{"compound": "trigonal W₅SiN₆", "space_group": "P3m1", "method": "MACE-MPA-0 (machine-learned potential)", "remark": "without LO-TO splitting", "top optical phonon [cm⁻¹]": 691}
{"compound": "trigonal TaNbS₄", "space_group": "P-3m1", "system": "-1% biaxial strain in the (0001) plane", "method": "HSE12s", "density of states within about 0.4 eV of the Fermi level [states/eV per atom]": 0.576}
{"compound": "CoPdNi", "space_group": "Imm2", "system": "+1.6% biaxial strain in the (001) plane", "method": "GGA-PBEsol", "lattice constant a [Å]": 2.631, "lattice constant b [Å]": 3.595, "lattice constant c [Å]": 7.691, "density [g/cm³]": 10.23, "mean distance to the nearest neighbour [Å]": 2.518, "shortest distance from Co to its first shell of neighbours [Å]": 2.521}
{"compound": "rhombohedral Co₃Al₃Si", "space_group": "R-3m", "method": "r²SCAN", "lattice constant a [Å]": 7.823, "lattice constant c [Å]": 4.913, "density [g/cm³]": 5.468, "mean distance to the nearest neighbour [Å]": 2.402}
{"compound": "triclinic Pt₈SeS₇", "space_group": "P1", "system": "+1.6% uniaxial strain along [010]", "method": "GLLB-SC", "calculated band gap [eV]": 0.74}
{"compound": "monoclinic Pd₃Pt₃Si₈", "space_group": "P2/m", "method": "r²SCAN", "density [g/cm³]": 8.444, "mean distance to the nearest neighbour [Å]": 2.467, "lattice constant a [Å]": 6.659, "lattice constant b [Å]": 3.818, "lattice constant c [Å]": 9.012, "β of the conventional cell [°]": 104.3}
{"compound": "cubic Ba₄AsTe₃", "space_group": "Pm-3m", "method": "WC", "volume [Å³ per atom]": 40.6}
{"compound": "TiMo3W2PtIr", "space_group": "Pm", "method": "PET-OMat-S (machine-learned potential)", "remark": "without LO-TO splitting", "top optical phonon [cm⁻¹]": 343}
{"compound": "trigonal Pb₂CdCl₆", "space_group": "P-31m", "method": "r2SCAN+rVV10", "mean electron mass [electron masses]": 0.67}
{"compound": "octafluoronaphthalene (C₁₀F₈)", "system": "+2.4% uniaxial strain along [010], other dimensions held", "method": "HSE06+D3(BJ)", "remark": "doubtful", "mean electron mass [electron masses]": 9.05}
{"compound": "rock-salt InP", "space_group": "Fm-3m", "system": "+0.8% uniaxial strain along [110]", "method": "GAM", "density of states within about 0.2 eV of the Fermi level [states/eV per atom]": 0.586, "mean Fermi velocity [10⁵ m/s]": 5.975, "energy relative to the unstrained cell [meV/atom]": 0.473, "uniaxial stress, positive in tension [GPa]": 0.769}
{"compound": "SnSi2O4", "space_group": "Pmc21", "method": "GGA-PBEsol", "energy of formation [eV per atom]": -2.01}
{"compound": "CH3F2NOS", "space_group": "P-1", "system": "at 0.5 GPa", "method": "rVV10", "remark": "doubtful", "hole mass (harmonic mean over directions) [m_e]": 5.234}
{"compound": "Na3TaF8", "space_group": "C2/c", "system": "at 6 GPa", "method": "r²SCAN", "longest distance from Ta to its first shell of neighbours [Å]": 2.042, "change in volume [%]": -8.626}
{"compound": "A15 V₃Si", "space_group": "Pm-3n", "lab value": "band gap = 0 eV (a metal, no gap)", "method": "HSE06", "calculated band gap [eV]": 0.00}
{"compound": "monoclinic C₂N₂O₆S₂", "space_group": "C2/c", "system": "at 1.5 GPa", "method": "r2SCAN+D3(BJ)", "remark": "doubtful", "hole mass (harmonic mean over directions) [m_e]": 7.200}
{"compound": "trigonal TiPtS₄", "space_group": "P-3m1", "method": "rev-vdW-DF2", "density of states within about 0.2 eV of the Fermi level [states/eV per atom]": 0.184}
{"compound": "monoclinic Ba₅SnS₆", "space_group": "C2/m", "method": "PET-OMat-S (machine-learned potential)", "remark": "without LO-TO splitting", "top optical phonon [cm⁻¹]": 225}
{"compound": "tetragonal SrIn₂S₄", "space_group": "I422", "method": "LDA", "remark": "without LO-TO splitting", "top optical phonon [cm⁻¹]": 356}
{"compound": "orthorhombic In₂GaScN₄", "space_group": "Amm2", "method": "GGA-PBEsol", "volume [Å³ per atom]": 14.1}
{"compound": "tetragonal Rh₂MnIn", "space_group": "P4/mmm", "method": "PET-OMat-S (machine-learned potential)", "volume [Å³ per atom]": 15.5}
{"compound": "In₂Te₅(II)", "lab value": "In2Te5 (phase not stated): formation enthalpy = -175.3 kJ/mol (298.15 K)", "method": "r2SCAN+rVV10", "energy of formation [eV per atom]": -0.30}
{"compound": "WTaMoCo5", "space_group": "Cm", "method": "HSE06", "energy of formation [eV per atom]": 0.50}
{"compound": "tetragonal Au₅Cu₃", "space_group": "I4mm", "method": "PET-MAD-S 1.6 (machine-learned potential)", "shear modulus (Hill average) [GPa]": 32.53, "Young's modulus (Hill average) [GPa]": 90.04, "elastic constant C11 [GPa]": 166.9, "elastic constant C12 [GPa]": 113.0, "elastic constant C13 [GPa]": 115.6, "elastic constant C33 [GPa]": 145.2}